DFT-LDA gives polar orthorhombic (Pca21) ZrO2 with Sr on 3.12% of the cation sites and compensating vacancies on 1.56% of the O sites ((001) film at 0% biaxial strain, one quasi-random Zr31SrO63 cell, single domain, axis 1 the long one and 3 along the polarization as counted from fluorite) (remark: not checked against measurements) a clamped-film piezoelectric coefficient d33,f along the film normal of -4.88 pm/V.
GGA-PBEsol gives polar orthorhombic ZrO2 (space group Pca2₁) ((011)-oriented film, ε = -2% (biaxial), monodomain, x1 along the long cell axis, x3 along P referenced to fluorite) (remark: not checked against measurements) a clamped-film piezoelectric coefficient d33,f along the film normal of -1.10 pm/V.
DFT-LDA predicts that Ge-doped polar orthorhombic Hf0.5Zr0.5O2 (Pca2₁) with Ge on 6.25% of cation sites ((001)-oriented film, ε = -3% (biaxial), one Hf15Zr15Ge2O64 special quasirandom structure, monodomain, x1 along the long cell axis, x3 along P referenced to fluorite) (remark: not checked against measurements; functionals disagree widely) has a clamped-film piezoelectric coefficient d33,f along the film normal of -2.07 pm/V.
GGA-PBEsol gives wurtzite Al0.67Sc0.33N with Y on 16.7% of the cation sites ((0001) film at +2% biaxial strain, one quasi-random Al24Sc16Y8N48 cell, single domain) (remark: the same calculation in r2SCAN+rVV10 missed its lab check) a clamped-film piezoelectric coefficient d33,f along the film normal of 31.79 pm/V.
r²SCAN+rVV10 gives polar Pca2₁ Hf0.5Zr0.5O2 containing La on 6.25% of cation sites together with compensating O-site vacancies on 1.56% of O sites ((111)-oriented film, ε = -1% (biaxial), one Hf15Zr15La2O63 special quasirandom structure, monodomain, x1 along the long cell axis, x3 along P referenced to fluorite) (remark: not checked against measurements) a clamped-film piezoelectric coefficient d33,f along the film normal of -4.66 pm/V.
r²SCAN+rVV10 predicts that polar Pca2₁ Hf0.5Zr0.5O2 containing Mg on 3.12% of cation sites together with compensating O-site vacancies on 1.56% of O sites ((111)-oriented film, ε = 0% (biaxial), one Zr16Hf15MgO63 special quasirandom structure, monodomain, x1 along the long cell axis, x3 along P referenced to fluorite) (remark: not checked against measurements) has a clamped-film piezoelectric coefficient d33,f along the film normal of -1.82 pm/V.
DFT-LDA gives wurtzite AlN with Zn on 16.7% of the cation sites and Si on 16.7% of the cation sites ((0001) film at -2% biaxial strain, one quasi-random Al32Zn8Si8N48 cell, single domain) (remark: the same calculation in r2SCAN+rVV10 missed its lab check) a clamped-film piezoelectric coefficient d33,f along the film normal of 2.30 pm/V.
DFT-LDA gives wurtzite Al0.67Sc0.33N with Ga on 16.7% of the cation sites ((0001) film at +1% biaxial strain, one quasi-random Al24Sc16Ga8N48 cell, single domain) (remark: the same calculation in r2SCAN+rVV10 missed its lab check) a clamped-film piezoelectric coefficient d33,f along the film normal of 17.18 pm/V.
r2SCAN meta-GGA gives wz-GaN with a cation-site Lu concentration of 33.3% ((0001) film, ε_xx = ε_yy = -2%, single SQS cell (Ga32Lu16N48), single ferroelectric domain) (remark: the same calculation in r2SCAN+rVV10 missed its lab check) a clamped-film piezoelectric coefficient d33,f along the film normal of 4.10 pm/V.
r²SCAN+rVV10 predicts that polar Pca2₁ Hf0.5Zr0.5O2 containing Ca on 6.25% of cation sites together with compensating O-site vacancies on 3.12% of O sites ((111)-oriented film, ε = 0% (biaxial), one Hf15Zr15Ca2O62 special quasirandom structure, monodomain, x1 along the long cell axis, x3 along P referenced to fluorite) (remark: not checked against measurements) has a clamped-film piezoelectric coefficient d33,f along the film normal of -1.71 pm/V.
r²SCAN+rVV10 gives wz-AlN with a cation-site B concentration of 8.33% ((0001) film, ε_xx = ε_yy = +3%, single SQS cell (Al44B4N48), single ferroelectric domain) (remark: this method missed its lab check) a clamped-film piezoelectric coefficient d33,f along the film normal of 7.00 pm/V.
GGA-PBEsol predicts that wurtzite Al0.75Sc0.25N with O on 6.25% of the anion sites and compensating vacancies on 2.08% of the cation sites ((0001) film at +3% biaxial strain, one quasi-random Al35Sc12N45O3 cell, single domain) (remark: the same calculation in r2SCAN+rVV10 missed its lab check) has a clamped-film piezoelectric coefficient d33,f along the film normal of 21.12 pm/V.